Simulation summary

Q: What does ωB97M(2) with measured sublimation enthalpies give for the reaction Ir(acac)3(g) + 24 H2O(g) → Ir(s) + 15 CO2(g) + 69/2 H2(g) (acac: acetylacetonate) (remark: the same calculation in ωB97M-V missed its lab check)?
A: The change in enthalpy on reaction, ΔH, at 298 K is 10.50 eV.

Q: What does HSE06 (relaxed in HSE06) + transition-state theory with r2SCAN prefactors give for V_O in a-Ga-Zn-O (Ga:Zn = 1:1) (162-atom sample no. 6) (remark: a learned potential made the glass; not checked against measurements)?
A: The E$_a$ of defect diffusion in charge state +2, 100–400 °C is 1.57 eV and the log10 of the pre-exponential factor of the diffusion coefficient in cm²/s, q = +2, from 100 to 400 °C is -2.6.

Task: estimate the rev-vdW-DF2//r2SCAN+rVV10 result for the removal of one surface atom as SiBr2(g) on H-terminated Si(110) (one H per top Si atom) with 2.4 H per nm² replaced by Br (1.25 nm² cell) (remark: not checked against measurements; an upper bound).
Answer: minimum removal energy over the sites sampled, any ligands coming from the surface 4.98 eV

Task: estimate the transition-state theory on r2SCAN+rVV10 with PBEsol's prefactor result for a single Rh adatom at a B-type step on Rh(111) with Al in every other edge site (remark: this method missed its lab check on barriers; the adatom is metastable, as it's lower once it enters or rearranges the surface; the slab's magnetism may be an artefact; the added element's arrangement is assumed; the prefactor is assumed, and may be tenfold off).
Answer: push-out rate per path for descending the step at 25 °C 1.5e+10 s⁻¹ and push-out rate per path for descending the step at 100 °C 4.1e+10 s⁻¹